{"formula": "Zn₃Se₂Te", "sg": "I4̄m2, tetragonal", "case": "(100) slab, 8.2 Å thick", "xc": "PBEsol", "surface energy [J/m²]": 0.4}
{"formula": "Ir₅InAl₄", "sg": "P4/mmm, tetragonal", "case": "(101) slab, 8.8 Å thick", "xc": "r²SCAN", "surface energy [J/m²]": 2.6}
{"formula": "IrPd₃", "sg": "I4/mmm, tetragonal", "case": "(100) slab, 5.8 Å thick", "xc": "HSE06", "remark": "doubtful: it includes the strain energy of another functional's geometry", "surface energy [J/m²]": 1.9}
{"formula": "TaMo3", "sg": "C2/m", "case": "(100) surface, 4.7 Å film", "xc": "HSE06", "remark": "doubtful: it includes the strain energy of another functional's geometry", "surface energy [J/m²]": 3.7}
{"formula": "Ca₃Mg₄", "sg": "I4/mmm, tetragonal", "case": "(001) slab, 14.7 Å thick", "xc": "PET-MAD-S 1.6 (machine-learned potential)", "surface energy [J/m²]": 0.5}
{"formula": "RuRh₄Al₅", "sg": "P4/mmm, tetragonal", "case": "(101) slab, 11.7 Å thick", "xc": "PET-OMAD-S (machine-learned potential)", "surface energy [J/m²]": 2.8}
{"formula": "ScRhAs", "sg": "P6̄2m, hexagonal", "case": "(101̄0) slab, 11.4 Å thick", "xc": "PBEsol", "surface energy [J/m²]": 1.8}
{"formula": "RbLi₂YCl₆", "sg": "R3̄, rhombohedral", "case": "(112̄0) slab, 13.0 Å thick", "xc": "HISS", "remark": "doubtful: it includes the strain energy of another functional's geometry", "surface energy [J/m²]": 0.2}
{"formula": "Ti₄CoPd", "sg": "P4/mmm, tetragonal", "case": "(101) slab, 11.4 Å thick", "xc": "r²SCAN", "surface energy [J/m²]": 2.3}
{"formula": "Mg3Ir2Ag", "sg": "P4/mmm", "case": "(110) surface, 9.0 Å film", "xc": "MS-PBEl", "remark": "doubtful: it includes the strain energy of another functional's geometry", "surface energy [J/m²]": 1.5}
{"formula": "YCuSTe", "sg": "P21/c", "case": "(010) surface, 11.0 Å film", "xc": "HISS+SOC", "remark": "doubtful: it includes the strain energy of another functional's geometry", "surface energy [J/m²]": 0.8}
{"formula": "GaAl₃AsSb₃", "sg": "P3m1, trigonal", "case": "(112̄0) slab, 4.3 Å thick", "xc": "LDA", "remark": "doubtful: it includes the strain energy of another functional's geometry", "surface energy [J/m²]": 0.5}
{"formula": "TiCu₂Al", "sg": "P6₃/mmc, hexagonal", "case": "(101̄0) slab, 7.1 Å thick", "xc": "optPBE-vdW", "remark": "doubtful: it includes the strain energy of another functional's geometry", "surface energy [J/m²]": 2.1}
{"formula": "Fe₃Sn", "sg": "P6₃/mmc, hexagonal", "case": "(101̄0) slab, 13.9 Å thick", "xc": "MACE-MPA-0 (machine-learned potential)", "surface energy [J/m²]": 1.1}
{"formula": "Zr₃Au₃Cu₂", "sg": "P6̄2m, hexagonal", "case": "(101̄0) slab, 5.9 Å thick", "xc": "SevenNet-l3i5 (machine-learned potential)", "surface energy [J/m²]": 1.5}
{"formula": "FeCoGaSi", "sg": "F4̄3m, cubic", "case": "(110) slab, 3.9 Å thick", "xc": "PET-OMat-S (machine-learned potential)", "surface energy [J/m²]": 1.4}
{"formula": "CoTeO₃", "sg": "Pnma, orthorhombic", "case": "(001) slab, 5.3 Å thick", "xc": "PET-OMat-S (machine-learned potential)", "remark": "not the ground state", "surface energy [J/m²]": 0.3}
{"formula": "Ru₃Ir", "sg": "Pmmn, orthorhombic", "case": "(100) slab, 8.5 Å thick", "xc": "LDA", "remark": "doubtful: it includes the strain energy of another functional's geometry", "surface energy [J/m²]": 3.2}
{"formula": "CoTi2Ge2", "sg": "P4/mbm", "case": "(100) surface, 12.1 Å film", "xc": "vdW-DF-cx", "remark": "doubtful: it includes the strain energy of another functional's geometry", "surface energy [J/m²]": 2.1}
{"formula": "IrIn₂O₆", "sg": "Pnnm, orthorhombic", "case": "(001) slab, 8.7 Å thick", "xc": "optB88-vdW", "remark": "doubtful: it includes the strain energy of another functional's geometry", "surface energy [J/m²]": 1.4}
{"formula": "RaWF6", "sg": "R-3m", "case": "(11-20) surface, 3.8 Å film", "xc": "N12", "remark": "doubtful: it includes the strain energy of another functional's geometry", "surface energy [J/m²]": 0.2}
{"formula": "TaVSi", "sg": "Pnma, orthorhombic", "case": "(001) slab, 15.7 Å thick", "xc": "SCAN+rVV10", "remark": "doubtful: it includes the strain energy of another functional's geometry", "surface energy [J/m²]": 3.2}
{"formula": "Y6PdBi2", "sg": "P-62m", "case": "(10-10) surface, 21.7 Å film", "xc": "HSE12s", "remark": "doubtful: it includes the strain energy of another functional's geometry", "surface energy [J/m²]": 0.8}
{"formula": "L21 TbPd₂Sn", "case": "(110) slab, 9.5 Å thick", "xc": "HSE06", "remark": "doubtful: it includes the strain energy of another functional's geometry", "surface energy [J/m²]": 0.9}
{"formula": "BaScSi", "sg": "P4/nmm, tetragonal", "case": "(100) slab, 11.9 Å thick", "xc": "PET-OMat-S (machine-learned potential)", "surface energy [J/m²]": 0.7}
{"formula": "Y₅ZrN₆", "sg": "C2/m, monoclinic", "case": "(010) slab, 5.1 Å thick", "xc": "PBEsol", "surface energy [J/m²]": 2.5}
{"formula": "BaMg₂AuZn", "sg": "I4mm, tetragonal", "case": "(100) slab, 6.7 Å thick", "xc": "PET-OMat-S (machine-learned potential)", "surface energy [J/m²]": 0.6}
{"formula": "Ta₂NiAl₃", "sg": "P6₃/mmc, hexagonal", "case": "(101̄0) slab, 8.8 Å thick", "xc": "PBEsol", "surface energy [J/m²]": 2.4}
{"formula": "Mg₅Rh₆Si", "sg": "Cmmm, orthorhombic", "case": "(010) slab, 19.3 Å thick", "xc": "SOGGA", "remark": "doubtful: it includes the strain energy of another functional's geometry", "surface energy [J/m²]": 1.7}
{"formula": "ZrHgS2", "sg": "R-3m", "case": "(11-20) surface, 3.6 Å film", "xc": "r²SCAN", "surface energy [J/m²]": 0.4}
{"formula": "Hf2ZrNbN4", "sg": "P-6m2", "case": "(11-20) surface, 6.2 Å film", "xc": "r²SCAN", "surface energy [J/m²]": 2.4}
{"formula": "La₂AlSi", "sg": "P2₁/m, monoclinic", "case": "(100) slab, 5.8 Å thick", "xc": "LDA", "remark": "doubtful: it includes the strain energy of another functional's geometry", "surface energy [J/m²]": 1.1}